DFT results

r2SCAN with HSE06's shift gives amorphous Sb31Ge25Ag9Te35 (remark: a learned potential made the glass) a refractive index at 1550 nm of 5.365.

r2SCAN with HSE06's shift gives amorphous Si15Se71S14 (remark: a learned potential made the glass; this method failed a lab check: Tauc gap, between like materials) a calculated Eg (Tauc) of 1.67 eV.